{"formula": "Si(110) (rest of the surface covered with H)", "case": "reaction I* + H* → HI(g) (recombinative desorption) at two bonded surface atoms (Si-I and Ge-H), in-plane supercell area of 1.25 nm²", "xc": "transition-state theory on HSE06-D3(BJ)//r²SCAN+rVV10 with a CCSD(T) cluster correction", "remark": "r2SCAN+rVV10 missed its lab check on barriers; the products lie above the transition state; the saddle may be that of another motion", "log10 of the first-order rate constant for barrier crossing in 1/s at 400 °C": -6.4, "log10 of the first-order rate constant for barrier crossing in 1/s at 600 °C": -1.8, "log10 of the first-order rate constant for barrier crossing in 1/s at 800 °C": 1.0, "log10 of the first-order rate constant for barrier crossing in 1/s at 1000 °C": 2.9}
{"formula": "α-cristobalite SiO2(101) surface with 4.9 single silanol groups/nm²", "case": "reaction O-SiH2(NHtBu)* + NH2 → O-SiH(NHtBu)* + NH3 (hydrogen abstraction by a radical; following O-H* + SiH2(NHtBu)2 → O-SiH2(NHtBu)* + tBuNH2; the grafted Si is bonded to one O of the surface), in-plane supercell area of 1.63 nm²", "xc": "transition-state theory on HSE06-D3(BJ)//r²SCAN+rVV10 with a ωB97M-V cluster correction", "remark": "not checked against measurements; depends by tenths of an eV on whether the radical is hydrogen-bonded; depends on whether the radical takes a hydrogen bond", "log10 k for the surface reaction of the adsorbed reactant (k in s⁻¹, 300 °C)": 8.6, "log10 k for the surface reaction of the adsorbed reactant (k in s⁻¹, 400 °C)": 9.3}
{"formula": "β-Si3N4(0001) with 6.0 × 10¹⁴ NH2/cm² and 6.0 × 10¹⁴ NH/cm²", "case": "etch step (*N)2(*NH)SiCl + HF(g) → (*N)2(*NH)SiF + HCl(g) (HF replacing Cl), simulation cell of 1.50 nm²", "xc": "transition-state theory on HSE06-D3(BJ)//r²SCAN+rVV10 with a CCSD(T) cluster correction", "remark": "r2SCAN+rVV10 missed its lab check on barriers", "log₁₀ of the surface reaction rate constant k (s⁻¹) from the adsorbed state at 25 °C": -21.8, "log₁₀ of the surface reaction rate constant k (s⁻¹) from the adsorbed state at 250 °C": -6.6, "log₁₀ of the surface reaction rate constant k (s⁻¹) from the adsorbed state at 600 °C": 1.5}
{"formula": "(100) silicon with a 2×1 dimer reconstruction and every dimer atom singly Cl-terminated", "case": "etch step (*Si)2(*SiCl)SnCl → the surface without it + SnCl2(g) (SnCl2 leaving, with its neighbour's Cl; Sn in place of the reacting Si atom), simulation cell of 1.18 nm²", "xc": "transition-state theory on HSE06-D3(BJ)//r²SCAN+rVV10", "remark": "r2SCAN+rVV10 missed its lab check on barriers; a structure isn't fully relaxed; for the first to leave a perfect terrace; the products lie above the transition state; the saddle may be that of another motion", "log10 of the first-order rate constant (s⁻¹) for crossing the reaction barrier at 25 °C": -53.7, "log10 of the first-order rate constant (s⁻¹) for crossing the reaction barrier at 250 °C": -24.2, "log10 of the first-order rate constant (s⁻¹) for crossing the reaction barrier at 600 °C": -8.4}
{"formula": "hydroxylated monoclinic HfO2 (-111) with terminal and bridging OH densities of 2.3 and 2.3 nm⁻² respectively", "case": "reaction O-H* + TiF4 → O-TiF3* + HF (first ligand exchange), in-plane supercell area of 1.31 nm²", "xc": "transition-state theory on r²SCAN+rVV10", "remark": "this method missed its lab check on barriers; the products lie above the transition state", "log10 k for the surface reaction of the adsorbed reactant (k in s⁻¹, 100 °C)": 0.8, "log10 k for the surface reaction of the adsorbed reactant (k in s⁻¹, 200 °C)": 3.4, "log10 k for the surface reaction of the adsorbed reactant (k in s⁻¹, 300 °C)": 5.0, "log10 k for the surface reaction of the adsorbed reactant (k in s⁻¹, 400 °C)": 6.2}
{"formula": "otherwise Cl-covered Ge(001)-2×1", "case": "reaction Br* + H* → HBr(g) (recombinative desorption) at the two atoms of one dimer (Ge-Br and Sn-H), 2.56 nm² cell", "xc": "transition-state theory on HSE06-D3(BJ)//r²SCAN+rVV10 with a ωB97M-V cluster correction", "remark": "r2SCAN+rVV10 missed its lab check on barriers; the products lie above the transition state", "log k (base 10, s⁻¹), 300 °C": -1.1, "log k (base 10, s⁻¹), 400 °C": 1.0, "log k (base 10, s⁻¹), 500 °C": 2.6}
{"formula": "NH2/NH3-terminated GaN(0001) (3:1 ratio, one ligand on every top Ga)", "case": "etch step *Ga + *NH2 + HF(g) + NH3(g) → *Ga-F + NH3(g) + NH3(g) (HF turning NH2 into NH3, with NH3 as the proton's relay), surface area of 1.05 nm² per cell", "xc": "transition-state theory on RPBE//r²SCAN+rVV10", "remark": "not checked against measurements; the polar slab has an unscreened field", "log10 of the first-order rate constant in s⁻¹ for barrier crossing from an intermediate at 25 °C": -14.9, "log10 of the first-order rate constant in s⁻¹ for barrier crossing from an intermediate at 250 °C": -2.8, "log10 of the first-order rate constant in s⁻¹ for barrier crossing from an intermediate at 600 °C": 3.6}
{"formula": "Ge(110):H (1 H per top Ge)", "case": "etch step (*Ge)(*GeH)2GeF + HF(g) + HF(g) → (*GeH)2GeF2 + *GeH + HF(g) (HF breaking the Ge-Ge back bond, with a second HF as the proton's relay), simulation cell of 1.36 nm²", "xc": "transition-state theory on r²SCAN+rVV10", "remark": "this method missed its lab check on barriers; the relay never takes the proton", "log₁₀ of the surface reaction rate constant k (s⁻¹) from the adsorbed state at 25 °C": -17.1, "log₁₀ of the surface reaction rate constant k (s⁻¹) from the adsorbed state at 250 °C": -4.5, "log₁₀ of the surface reaction rate constant k (s⁻¹) from the adsorbed state at 600 °C": 2.2}